Task: estimate the PBEsol+DMFT result for MoW3 (space group Cmmm).
Answer: largest persistent d-electron local moment in the paramagnet 0.081 μB, largest instantaneous d-shell magnetic moment 1.728 μB and quasiparticle mass renormalisation 1.028

Task: estimate the r2SCAN+rVV10 result for Ba3O2P2Se6 (space group P-3m1) (remark: doubtful).
Answer: orientationally averaged effective hole mass (harmonic average) 0.616 m_0

Task: estimate the DFT (PBEsol) result for AgPSr (space group P-6m2).
Answer: ΔH_f -0.75 eV/atom

Q: What does SevenNet-0 (machine-learned potential) give for K3LuBi2O8 (space group P-3m1) (remark: without LO-TO splitting)?
A: The maximum zone-center phonon frequency (no LO-TO splitting) is 690 cm⁻¹.

Task: estimate the r2SCAN+D3(BJ) result for GaIn3SSe3 (space group R3m) (at 3 GPa).
Answer: ΔV/V_0 -7.791 %

Q: What does PET-OMAD-S+D3(BJ) (machine-learned potential) give for lutetium(III) oxide (Lu2O3) (space group R-3)?
A: The directionally averaged lattice thermal conductivity κ_L at room temperature is 1.862 W/m-K, the lattice contribution to the thermal conductivity normal to the c axis at room temperature is 2.090 W/m-K, the c-axis lattice thermal conductivity at room temperature is 1.406 W/m-K and the average lattice thermal conductivity of the isotopically pure crystal at room temperature is 1.862 W/m-K.
Experiment gives Lu2O3 (bixbyite, Ia-3) a thermal conductivity of 12.2 W/(m K) (298 K, undoped) and a thermal conductivity of 12.6 W/(m K). Experiment gives Lu2O3 (cubic, Ia-3) a thermal conductivity of 12.5 W/(m K).

Q: What does HSE06 hybrid DFT give for Ca2LaNbO6 (space group C2/m)?
A: The calculated E_g is 4.47 eV.

Task: estimate the r2SCAN meta-GGA result for As2CdSn2 (space group R-3m) (+3% shear strain between [11-20] and [1-100]).
Answer: calculated E_g 0.00 eV

Q: What does optB88-vdW give for Au2Cs2SSe3 (space group Amm2)?
A: The conduction-band effective mass is 0.58 m_0.

Q: What does HSE06 hybrid DFT give for stannite-type CuInMn2Se4?
A: The calculated E_g is 1.90 eV.

Task: estimate the HSE06 hybrid DFT result for Ag3Al4In2Li3Se12 (space group I-4).
Answer: volume 25.0 Å3/atom

Task: estimate the PBEsol+D3 result for AlCu2InSe4 (space group I-4).
Answer: volume 22.1 Å3/atom